Calculated properties

Intact adsorbed InEt3 on hydroxylated α-Al₂O₃ (0001) facet with bridge-bonded OH at a surface concentration of 15.3/nm² (coverage 0.73 per nm²) was studied in r²SCAN on r²SCAN+rVV10 geometries, where its adsorbate-induced vacuum level shift relative to the adsorbate-free surface equals 0.50 eV.